DFT results

compound  symmetry  theory  density of states within about 0.2 eV of the Fermi level [states/eV per atom]
intermetallic Hf3Ir2RhAl3  #189  HISS  0.353